Simulation summary

Compound, Symmetry, Case, Functional, Quadrupolar coupling constant CQ of ¹¹⁵In [MHz], Spin-up minus spin-down electron count in the atom's Voronoi cell [electrons]
bixbyite In2O3, Ia-3, "interstitial O, charge +1, spin 1/2, about C1 symmetry, nucleus: In with 6 O at 2.08 to 2.26 Å, 2.18 Å from the atom with the most spin", r2SCAN on HSE06 geometries, 206, -0.003
InGaZnO4, "P2/m, monoclinic", "(Al_Zn + N_O) complex, Ga and Zn ordered in rows, charge +1, spin 1/2, on the O site with 2 Ga and 2 Zn at a mean 2.03 Å, about Cs symmetry, nucleus: In with 6 O at 2.15 to 2.23 Å, 3.19 Å from the atom with the most spin", PBEsol on HSE06 geometries, 127, -0.001